First-principles data

According to r2SCAN shifted to the HSE06 gap, CmBS3 (Pna21) has a refractive index along the a axis at 589 nm of 2.57, a refractive index along the b axis at 589 nm of 2.67 and a RI at 589 nm (along c) of 2.66.
According to r2SCAN+rVV10 shifted to the HSE06 gap, Cs2TlSbO4 (I-4) has an ordinary refractive index at 589 nm of 1.99 and a RI at 589 nm (along c) of 1.94.
According to r2SCAN shifted to the HSE06 gap, LiBiSeS (No. 160) has an ordinary refractive index at 589 nm of 3.83 and a RI at 589 nm (along c) of 3.59.
According to r2SCAN+U+rVV10 shifted to the HSE06 gap, KNa₂MnBr₆ (No. 1) has a refractive index for 589 nm light polarised at an angle of 34° to the b-axis of 1.45, a RI at 589 nm (vibration direction 53° from a) of 1.71 and a RI at 589 nm (vibration direction 46° from a) of 2.01.